1. cubic CoSi2(111)/rhombohedral Sb2Te2Se(0001) junction: r2SCAN+rVV10 shortest distance across 3.13 Å, interface dipole 0.537 eV
2. cubic Pt(111)/cubic Cu2O(110) junction: r2SCAN+rVV10 shortest distance across 2.21 Å
3. Ni4YSi (Cmmm), (201) slab, spin-unpolarized: r2SCAN meta-GGA work function 4.21 eV
4. cubic Pt(100)/orthorhombic Ba3P4(010) junction: r2SCAN+rVV10 shortest distance across 2.29 Å, interface dipole 2.89 eV
5. tetragonal Ti4O5(100)/cubic ZnSe(111)A junction: r2SCAN+rVV10 shortest distance across 2.37 Å, interface dipole -0.803 eV
6. rhombohedral CaPtF6(01-12)/tetragonal InGaP2(100) [zincblende (110)] junction: r2SCAN+rVV10 work of separation 0.550 J/m², shortest distance across 2.29 Å, interface dipole -0.00477 eV
7. Co4GeB (Pnma): r2SCAN meta-GGA energy of formation -0.05 eV per atom
8. orthorhombic CuSe2(010) contact on orthorhombic Si2N2O(110): r2SCAN+rVV10 with HSE06 band edges (remark: this method failed a lab check: a barrier's change between two metals on one substrate) electron barrier 4.69 eV, hole barrier 1.96 eV
9. AlScCO (P6_3mc): HSE06 hybrid DFT theoretical band gap 2.17 eV
10. cubic TaC(100)/rhombohedral NiS(11-20) junction: r2SCAN+rVV10 work of separation 1.89 J/m², shortest distance across 1.89 Å, contact potential -1.96 eV
11. cubic V3Ge(110)/hexagonal Zn(10-10) junction, lattice match 3: r2SCAN+rVV10 work of separation 3.94 J/m², shortest distance across 2.51 Å, contact potential -0.484 eV
12. orthorhombic Cs2Se3(110) covered by cubic CaO(100): r2SCAN+rVV10 with HSE06 band edges valence offset (film less substrate) -1.09 eV, conduction offset (film less substrate) 2.58 eV
13. cubic CaSe(100) covered by hexagonal AlN(10-10): r2SCAN+rVV10 with HSE06 band edges valence offset (film less substrate) -0.979 eV, conduction offset (film less substrate) 1.82 eV
14. tetragonal Co2B(101) contact on orthorhombic Sb2Se3(100): r2SCAN+rVV10 with HSE06 band edges (remark: this method failed a lab check: a barrier's change between two metals on one substrate) electron barrier 0.279 eV, hole barrier 1.06 eV
15. hexagonal Ti2AlN(0001)/trigonal CaMg2As2(10-11) junction, lattice match 2: r2SCAN+rVV10 (remark: this method failed a lab check: work of separation) work of separation 1.93 J/m²
16. PbFI on In2Se3-tet: r2SCAN+rVV10 with HSE06 band edges (remark: this method failed a lab check: barrier for holes) hole barrier from the lower sheet into the upper 1.45 eV